Within HSE06+D3(BJ), a sheet of PtTeSe4 (C2/m) (3 layers) (remark: doubtful) is found to have a computed lowest direct band-gap energy E_dir of 0.382 eV. A (100)-oriented surface of Cs2PtF4Cl2 (I4/mmm, tetragonal) (t_film = 7.0 Å) was studied in hybrid DFT (HSE06), where its computed lowest direct band-gap energy E_dir equals 3.918 eV. Within HSEsol, a (100)-oriented surface of Ca3HfZr2N6 (C2/m, monoclinic) (t_film = 7.0 Å) is found to have a computed lowest direct band-gap energy E_dir of 1.702 eV. Within HSE12s, CsNa2F3 (Immm, orthorhombic) is found to have a computed lowest direct band-gap energy E_dir of 8.157 eV. A freestanding sheet of WMoSSe3 (P21/m, monoclinic) (1-layer) was studied in HSE06@PBE, where its computed lowest direct band-gap energy E_dir equals 2.067 eV. Within TM, HgZn2S3 (P3m1, trigonal) is found to have a computed lowest direct band-gap energy E_dir of 0.820 eV. CsZnBr3 (C2/m) was studied in hybrid DFT (HSE06), where its computed lowest direct band-gap energy E_dir equals 5.062 eV. A (100)-oriented surface of Ba2CaS3 (Immm, orthorhombic) (t_film = 6.4 Å) was studied in DFT (r2SCAN), where its computed lowest direct band-gap energy E_dir equals 1.563 eV. InTaO3 (C2/m) was studied in hybrid DFT (HSE06), where its computed lowest direct band-gap energy E_dir equals 2.304 eV. A (010)-oriented surface of MgPb2SSe2 (Imm2, orthorhombic) (t_film = 5.9 Å) was studied in HISS, where its computed lowest direct band-gap energy E_dir equals 2.452 eV. MgCd2O3 (Cmc21) was studied in DFT (r2SCAN), where its computed lowest direct band-gap energy E_dir equals 1.298 eV. The (11-20) surface of HgSbAs (P3m1) (4.0 Å film) was studied in hybrid DFT (HSE06), where its computed lowest direct band-gap energy E_dir equals 0.526 eV. Within HSE12, a (110)-oriented surface of Rb3TaSe2Po2 (Fmm2, orthorhombic) (t_film = 17.0 Å) is found to have a computed lowest direct band-gap energy E_dir of 2.477 eV. Within hybrid DFT (HSE06), a (11-20)-oriented surface of BeHgZn2S4 (R3m, rhombohedral) (t_film = 5.6 Å) is found to have a computed lowest direct band-gap energy E_dir of 3.103 eV. Within DFT (r2SCAN), the (11-20) surface of Mg2Cd2S3Te (R3m) (8.4 Å film) is found to have a computed lowest direct band-gap energy E_dir of 2.204 eV. A (11-20)-oriented surface of SrAlSiH (P3m1, trigonal) (t_film = 8.4 Å) was studied in DFT (r2SCAN), where its computed lowest direct band-gap energy E_dir equals 1.073 eV.